First-principles data

crystal, system, functional, ⁶⁹Ga quadrupole coupling constant [MHz], atomic spin population (Voronoi partitioning) [electrons]
gallium nitride, "Ga-site Hg, charge 0, spin 1/2, about Cs symmetry, nucleus: Ga with 4 N at 1.94 to 1.95 Å, 1.95 Å from the atom with the most spin", PBEsol on HSE06 geometries, 8.91, 0.000